{"compound": "an N vacancy near the interface of h-BN on monolayer MoS2", "system": "1.8 Å into the h-BN from interface 1, total charge +2, reaction: H in the N vacancy → the vacancy + H on a nearby anion", "method": "HSE06+D3(BJ)", "remark": "one path at one site in one model; not checked against measurements", "reaction energy (final less initial state) [eV]": 0.64}
{"compound": "near-interface Si dangling bond with one O and two Si back-bonds at SiO2-covered Si0.75Ge0.25(001) strained to Si", "system": "0.7 Å into the Si0.75Ge0.25 from interface 2, total charge +1, reaction: among the atoms of Si-H + H on an anion, a step that breaks O-H and forms H-H", "method": "DFT (r2SCAN)", "remark": "one path at one site in one model; the H2 is bound to the site; the same calculation in HSE06 missed its lab check", "reaction energy (final less initial state) [eV]": 0.08}
{"compound": "a Si dangling bond (backed by two O and one Si) near the interface of SiO2 on Si(001) (model 2)", "system": "0.9 Å into the amorphous SiO2 from interface 1, total charge 0, reaction: Si-H → bare Si + H in a nearby bond", "method": "RPBE", "remark": "one path at one site in one model; the same calculation in HSE06 missed its lab check", "reaction energy (final less initial state) [eV]": 2.52}
{"compound": "near-interface N dangling bond back-bonded to two Si and one Al for Si3N4 on polar Al0.25Ga0.75N faces", "system": "1.2 Å into the amorphous Si3N4 from interface 1, the metal face, (0001), of Al0.25Ga0.75N against Si3N4, total charge 0, reaction: N• + H2 → N-H + H", "method": "HISS", "remark": "one path at one site in one model; the released atom ends up bonded, not free; an end point may not be fully relaxed; the start is hardly a minimum; the path dips below its end; not checked against measurements", "reaction energy (final less initial state) [eV]": -0.78}
{"compound": "dangling bond of N3≡Ga• type near the SiO2 interface with both polar faces of GaN", "system": "0.7 Å into the GaN from interface 1, the Ga face, (0001), of GaN against SiO2, total charge 0, reaction: Ga-H + H2O → Ga-OH + H2", "method": "RPBE", "remark": "one path at one site in one model; an end point may not be fully relaxed; the path dips below its end; not checked against measurements", "reaction energy (final less initial state) [eV]": 2.16}
{"compound": "a Si dangling bond (backed by one Ge, one O and one Si) near the interface of HfO2/SiO2 on Si0.75Ge0.25(001) strained to Si", "system": "0.6 Å into the Si0.75Ge0.25 from interface 1, the upper (001) face of Si0.75Ge0.25 against SiO2, total charge 0, reaction: Si• + H2S → Si-SH + H", "method": "HISS", "remark": "one path at one site in one model; the released atom ends up bonded, not free; an end point may not be fully relaxed; the path dips below its end; not checked against measurements", "reaction energy (final less initial state) [eV]": 0.16}
{"compound": "regular aluminum-oxygen bond near the interface of amorphous Al2O3 on amorphous InGaZn4O7", "system": "2.9 Å into the amorphous Al2O3 from interface 1, total charge 0, reaction: Al-O + H2O → Al-OH + H-O", "method": "RPBE", "remark": "one path at one site in one model; the bonds that change differ from those named; not checked against measurements", "reaction energy (final less initial state) [eV]": 0.59}
{"compound": "regular Si–Si pair bond in the near-interface region of Si4O5N2 on Si(001)", "system": "0.1 Å into the amorphous Si4O5N2 from interface 2, total charge 0, reaction: Si-Si + H2 → Si-H + H-Si", "method": "hybrid DFT (HSE06)", "remark": "one path at one site in one model; not checked against measurements", "reaction energy (final less initial state) [eV]": 1.06}
{"compound": "near-interface Ge dangling bond (back bonds: 2 Ge, 1 O) in Al2O3 on Ge(001)", "system": "0.3 Å into the Ge from interface 2, the lower (001) face of Ge against Al2O3, total charge +1, reaction: among the atoms of Ge-H + H in a bond of the channel, a step that breaks Ge-H, Ge-H, Ge-H and O-Al and forms Ge-H, Ge-Ge and O-H", "method": "HISS", "remark": "one path at one site in one model; not checked against measurements", "reaction energy (final less initial state) [eV]": -2.37}
{"compound": "dangling bond of N3≡Si• type near the Si3N4 interface with both polar faces of GaN", "system": "5.1 Å into the amorphous Si3N4 from interface 2, the N face, (000-1), of GaN against Si3N4, total charge 0, reaction: Si-H + H′2 → Si-H′ + HH′", "method": "hybrid DFT (HSE06)", "remark": "one path at one site in one model; not checked against measurements", "reaction energy (final less initial state) [eV]": 0.00}
{"compound": "three-Al-backed N dangling-bond trap near the Al2O3-on-Al0.25Ga0.75N(0001) interface", "system": "1.1 Å into the Al0.25Ga0.75N from interface 2, the N face, (000-1), of Al0.25Ga0.75N against Al2O3, total charge +1, reaction: among the atoms of N-H + H on an anion, a step that breaks N-H, Al-O and O-H and forms N-H and O-H", "method": "HISS", "remark": "one path at one site in one model; not checked against measurements", "reaction energy (final less initial state) [eV]": 0.89}
{"compound": "C dangling bond (three Si back bonds) near the interface of SiO2 with the polar faces of 4H-SiC", "system": "0.8 Å into the 4H-SiC from interface 2, the C face, (000-1), of 4H-SiC against SiO2, total charge +1, reaction: among the atoms of C-H + H in a bond of the channel, a step that breaks C-H and Si-H and forms C-H and C-Si", "method": "DFT (r2SCAN)", "remark": "one path at one site in one model; the reactants have a lower arrangement; the products have a lower arrangement; the same calculation in HSE06 missed its lab check", "reaction energy (final less initial state) [eV]": -0.20}
{"compound": "Ge3≡Ge• dangling bond near the GeO2/Ge(001) interface", "system": "1.5 Å into the Ge from interface 2, total charge 0, reaction: Ge-H → bare Ge + H in a nearby bond", "method": "RPBE", "remark": "one path at one site in one model; may include a change elsewhere in the stack; the products have a lower arrangement; not checked against measurements", "reaction energy (final less initial state) [eV]": 0.92}
{"compound": "O-vacancy defect close to the Al2O3-on-In0.5Ga0.5As(001) interface (In0.5Ga0.5As termination: As)", "system": "1.8 Å into the amorphous Al2O3 from interface 1, the upper As-terminated (001) face of In0.5Ga0.5As against Al2O3, total charge +1, reaction: H in the O vacancy → the vacancy + H on a nearby anion", "method": "HISS", "remark": "one path at one site in one model; an end point may not be fully relaxed; may include a change elsewhere in the stack; the path dips below its end; not checked against measurements", "reaction energy (final less initial state) [eV]": 0.78}
{"compound": "a regular In-O bond near the interface of amorphous Al2O3 on amorphous In3GaZn2O8", "system": "3.3 Å into the amorphous In3GaZn2O8 from interface 2, total charge 0, reaction: among the atoms of In-O + HF, a step that breaks Zn-O and O-H and forms Zn-O, Zn-O and O-H", "method": "DFT (r2SCAN)", "remark": "one path at one site in one model; not checked against measurements", "reaction energy (final less initial state) [eV]": -0.34}
{"compound": "Si3≡Si• dangling bond near the HfO2/Si(001) interface", "system": "0.7 Å into the Si from interface 2, the lower (001) face of Si against HfO2, total charge 0, reaction: Si• + H2O → Si-OH + H", "method": "HISS", "remark": "one path at one site in one model; the molecule starts bonded to another atom; the released atom ends up bonded, not free; an end point may not be fully relaxed; the path dips below its end; not checked against measurements", "reaction energy (final less initial state) [eV]": -0.34}
{"compound": "near-interface oxygen vacancy in a-Al2O3/a-InGaZnO4", "system": "1.2 Å into the amorphous Al2O3 from interface 1, total charge +1, reaction: H in the O vacancy → the vacancy + H on a nearby anion", "method": "hybrid DFT (HSE06)", "remark": "one path at one site in one model; the reactants have a lower arrangement; the products have a lower arrangement; not checked against measurements", "reaction energy (final less initial state) [eV]": 0.93}
{"compound": "host O atom near the interface of a-SiO2 on a-InGaZnO4", "system": "1.5 Å into the amorphous SiO2 from interface 2, total charge +1, reaction: among the atoms of O-H, a step that breaks Ga-O, Zn-O, Zn-O and O-H and forms Ga-O and O-H", "method": "DFT (r2SCAN)", "remark": "one path at one site in one model; an end point may not be fully relaxed; not checked against measurements", "reaction energy (final less initial state) [eV]": 0.12}
{"compound": "regular Al-O bond near the interface of Al2O3 on GaN(0001)", "system": "1.6 Å into the amorphous Al2O3 from interface 1, the Ga face, (0001), of GaN against Al2O3, total charge 0, reaction: among the atoms of Al-O + H2, a step that breaks Ga-O, O-Al and H-H and forms Ga-H and O-H", "method": "hybrid DFT (HSE06)", "remark": "one path at one site in one model; not checked against measurements", "reaction energy (final less initial state) [eV]": 0.39}
{"compound": "regular gallium-oxygen bond near the interface of amorphous HfO2 on amorphous InGaZnO4", "system": "1.4 Å into the amorphous InGaZnO4 from interface 1, total charge 0, reaction: among the atoms of Ga-O + HF, a step that breaks Ga-O, In-O, In-O, In-O, In-F, In-O, In-O, Zn-O, Zn-O, O-Hf, O-Hf and Hf-O and forms Ga-F, Ga-O, Ga-O, Ga-O, In-O, In-O, In-O, In-O, Zn-O, O-Hf, Hf-O, Hf-O and Hf-H", "method": "DFT (r2SCAN)", "remark": "one path at one site in one model; may include a change elsewhere in the stack; not checked against measurements", "reaction energy (final less initial state) [eV]": 1.16}
{"compound": "regular Hf-O bond near the interface of orthorhombic Hf0.5Zr0.5O2(100) on amorphous SiO2", "system": "0.2 Å into the orthorhombic Hf0.5Zr0.5O2 from interface 1, total charge 0, reaction: among the atoms of Hf-O + H2O, a step that breaks Hf-O, O-Si and O-H and forms O-H", "method": "r2SCAN+rVV10", "remark": "one path at one site in one model; not checked against measurements", "reaction energy (final less initial state) [eV]": 0.24}
{"compound": "regular gallium-oxygen bond near the interface of amorphous HfO2 on amorphous InGa3Zn2O8", "system": "1.6 Å into the amorphous InGa3Zn2O8 from interface 2, total charge 0, reaction: among the atoms of Ga-O + H2, a step that breaks Ga-O, In-O, In-O, Hf-O, Hf-H and H-H and forms In-H, O-Hf and O-H", "method": "hybrid DFT (HSE06)", "remark": "one path at one site in one model; the reactants have a lower arrangement; the products have a lower arrangement; not checked against measurements", "reaction energy (final less initial state) [eV]": 0.83}
{"compound": "regular Si-Si bond near the interface of SiO2 on relaxed Si0.25Ge0.75(001)", "system": "0.7 Å into the Si0.25Ge0.75 from interface 2, total charge 0, reaction: Si-Si + H2 → Si-H + H-Si", "method": "r2SCAN+rVV10", "remark": "one path at one site in one model; not checked against measurements", "reaction energy (final less initial state) [eV]": -0.39}
{"compound": "a Ga dangling bond (backed by three N) near the interface of SiO2 on the polar faces of Al0.25Ga0.75N", "system": "0.6 Å into the Al0.25Ga0.75N from interface 1, the metal face, (0001), of Al0.25Ga0.75N against SiO2, total charge 0, reaction: among the atoms of Ga• + HF, a step that breaks O-H and forms O-H", "method": "hybrid DFT (HSE06)", "remark": "one path at one site in one model; the reactants have a lower arrangement; not checked against measurements", "reaction energy (final less initial state) [eV]": 0.46}
{"compound": "regular O atom near the interface of amorphous SiO2 on β-Ga2O3(-201)", "system": "1.3 Å into the amorphous SiO2 from interface 2, total charge +1, reaction: among the atoms of O-H, a step that breaks Ga-O, Ga-O and O-H and forms O-H", "method": "hybrid DFT (HSE06)", "remark": "one path at one site in one model; the products have a lower arrangement; not checked against measurements", "reaction energy (final less initial state) [eV]": 0.62}
{"compound": "missing N atom near the interface of a Si2N2O film on Si(001)", "system": "4.3 Å into the amorphous Si2N2O from interface 1, total charge +1, reaction: among the atoms of the N vacancy + H2, a step that breaks Si-Si and H-H and forms N-Si, Si-H, Si-H and Si-H", "method": "HISS", "remark": "one path at one site in one model; the H2 is bound to the site; not checked against measurements", "reaction energy (final less initial state) [eV]": -1.09}
{"compound": "an O vacancy near the interface of monoclinic HfO2(001) on amorphous SiO2", "system": "0.2 Å into the monoclinic HfO2 from interface 1, total charge +1, reaction: H in the O vacancy → the vacancy + H on a nearby anion", "method": "HISS", "remark": "one path at one site in one model; an end point may not be fully relaxed; the path dips below its start; not checked against measurements", "reaction energy (final less initial state) [eV]": 1.69}
{"compound": "In dangling bond with two P and one O back bonds near the interface between HfO2 and In-terminated InP(001)", "system": "0.9 Å into the InP from interface 2, the lower cation-terminated (001) face of InP against HfO2, total charge +1, reaction: In-H + H in a bond of the channel → bare In + H2", "method": "DFT (r2SCAN)", "remark": "one path at one site in one model; the bonds that change differ from those named; the reactants have a lower arrangement; the products have a lower arrangement; not checked against measurements", "reaction energy (final less initial state) [eV]": -0.79}
{"compound": "O vacancy near the interface of amorphous Al2O3 on the (001) surface of bixbyite In2O3", "system": "1.1 Å into the amorphous Al2O3 from interface 2, total charge 0, reaction: the O vacancy + H2 → 2 H on its cations", "method": "RPBE", "remark": "one path at one site in one model; an end point may not be fully relaxed; may include a change elsewhere in the stack; not checked against measurements", "reaction energy (final less initial state) [eV]": -0.84}
{"compound": "Si3≡Si• dangling bond near the Al2O3/Si(001) interface", "system": "0.9 Å into the Si from interface 1, the upper (001) face of Si against Al2O3, total charge 0, reaction: Si-H + H2O → Si-OH + H2", "method": "hybrid DFT (HSE06)", "remark": "one path at one site in one model; an end point may not be fully relaxed; the path dips below its end; not checked against measurements", "reaction energy (final less initial state) [eV]": -0.28}
{"compound": "near-interface oxygen vacancy in a-HfO2/a-InGaZn4O7", "system": "5.5 Å into the amorphous HfO2 from interface 2, total charge +2, reaction: H in the O vacancy + H on a nearby anion → the vacancy + H2", "method": "hybrid DFT (HSE06)", "remark": "one path at one site in one model; the H2 is bound to the site; the reactants have a lower arrangement; not checked against measurements", "reaction energy (final less initial state) [eV]": 1.42}
{"compound": "host O atom near the interface of a-HfO2 on a-In3GaZn2O8", "system": "2.0 Å into the amorphous HfO2 from interface 1, total charge +1, reaction: O-H → H on another O, sought towards the channel's middle", "method": "hybrid DFT (HSE06)", "remark": "one path at one site in one model; the end differs between HSE06 and r2SCAN; not checked against measurements", "reaction energy (final less initial state) [eV]": 0.50}